EuAl3CmO7 (space group Cmm2, #35)
functional: DFT (r2SCAN)
states at the Fermi level per eV per atom of its element (Eu 5d): 0.003
states at the Fermi level per eV per atom of its element (Eu 4f): 0.57
states at the Fermi level per eV per atom of its element (Al 3p): 0.00
states at the Fermi level per eV per atom of its element (Cm 6d): 0.001
states at the Fermi level per eV per atom of its element (Cm 5f): 0.003
states at the Fermi level per eV per atom of its element (O 2p): 0.001

Rb2Au2Pb (space group C2/c, #15)
functional: DFT (r2SCAN)
states at the Fermi level per eV per atom of its element (Au 5d): 0.041
states at the Fermi level per eV per atom of its element (Pb 6s): 0.027
states at the Fermi level per eV per atom of its element (Pb 6p): 0.56

La6IrAg5 (space group Cmmm, #65)
functional: DFT (r2SCAN)
states at the Fermi level per eV per atom of its element (La 5d): 1.11
states at the Fermi level per eV per atom of its element (La 4f): 0.13
states at the Fermi level per eV per atom of its element (Ir 5d): 0.29
states at the Fermi level per eV per atom of its element (Ag 4d): 0.072

FeRhF (space group P2/m)
functional: DFT (r2SCAN)
states at the Fermi level per eV per atom of its element (Fe 3d): 0.58
states at the Fermi level per eV per atom of its element (Rh 4d): 0.70
states at the Fermi level per eV per atom of its element (F 2p): 0.046

Ba5Pt2In (space group Immm, #71)
functional: DFT (r2SCAN)
states at the Fermi level per eV per atom of its element (Ba 5d): 0.85
states at the Fermi level per eV per atom of its element (Pt 5d): 0.095
states at the Fermi level per eV per atom of its element (In 5s): 0.046
states at the Fermi level per eV per atom of its element (In 5p): 1.18

MgTiCu2 (space group Fm-3m, #225)
functional: DFT (r2SCAN)
states at the Fermi level per eV per atom of its element (Ti 3d): 1.26
states at the Fermi level per eV per atom of its element (Cu 3d): 0.11

Y2AlGe (space group Amm2)
functional: DFT (r2SCAN)
states at the Fermi level per eV per atom of its element (Y 4d): 0.49
states at the Fermi level per eV per atom of its element (Al 3p): 0.19
states at the Fermi level per eV per atom of its element (Ge 4s): 0.004
states at the Fermi level per eV per atom of its element (Ge 4p): 0.088

La3Sn (space group Pm-3m, #221)
functional: DFT (r2SCAN)
states at the Fermi level per eV per atom of its element (La 5d): 1.29
states at the Fermi level per eV per atom of its element (La 4f): 0.15
states at the Fermi level per eV per atom of its element (Sn 5s): 0.011
states at the Fermi level per eV per atom of its element (Sn 5p): 0.33